transition-state theory on optB88-vdW//r2SCAN+rVV10 (no better than guessing on published processes) gives the initial uptake of tetrakis(dimethylamido)hafnium after the inhibitor aniline (100 Pa; a full layer wherever it stays) on bare W(110) versus amorphous Si<sub>3</sub>N<sub>4</sub> with 4.3 NH<sub>2</sub> and 4.3 NH per nm² (gas-phase precursor at a pressure of 10 Pa) (remark: r2SCAN+rVV10 missed its lab check on sticking probabilities; first steps on ideal surfaces, not a film's selectivity; one patch of a glass that a learned potential made; the slab has a lower form; this approach missed its lab check on selectivity; uptake on W(110) is rough) a log10 of the uptake rate on W(110) over that on Si3N4 (150 °C) of -3.8, a log10 of the uptake rate on W(110) over that on Si3N4 (250 °C) of -3.5 and a log10 of the uptake rate on W(110) over that on Si3N4 (350 °C) of -2.9.